| crystal | space group | system | measured | method | remark | calculated energy band gap [eV] |
|---|---|---|---|---|---|---|
| β-Zn2V2O7 | C2/m | +5.4% shear strain between [010] and [100] | - | DFT-HSE06 | - | 3.93 |
| Ba$_{2}$Zn$_{2}$GeSn | P$\bar{6}$m2 | +1.5% uniaxial strain along [0001] | - | DFT-r2SCAN | - | 0.00 |
| MgSnS3 | R-3 | - | - | r²SCAN+rVV10 | - | 1.86 |
| SnCaSb$_{2}$O$_{8}$ | C2/m | on the lattice of SrSnSb2O8 | - | B3PW91 | - | 3.28 |
| DyRuNi | Imma | -2.4% biaxial strain in the (100) plane | - | DFT-PBEsol | - | 0.00 |
| Bi$_{4}$Sc$_{2}$Ba$_{3}$ | C2/m | +1.5% biaxial strain in the (100) plane, other dimensions held | - | evGW0@r²SCAN | doubtful: the step to a band edge, which was taken from another method's bands, may not hold here | 1.17 |
| TiMg$_{6}$S$_{8}$ | Fm$\bar{3}$m | - | - | r²SCAN+rVV10 | - | 1.43 |
| Al$_{7}$Sb$_{5}$As$_{2}$ | R3m | at 3 GPa | - | DFT (LDA) | - | 0.62 |
| AgCrZr$_{2}$ | P4/mmm | - | - | DFT (LDA) | - | 0.00 |
| Cd3PbTe4 | Pm-3m | on the lattice of Hg3PbTe4 | - | DFT-HSE06 | - | 0.00 |
| InS | Pnnm | +1.5% uniaxial strain along [100] | unstrained InS (β, orthorhombic, Pnnm): band gap 2.07 eV (indirect) | TASK | - | 2.73 |
| Hf4ZrTiS2Se10 | P1 | - | - | HSE06+D3(BJ) | - | 0.94 |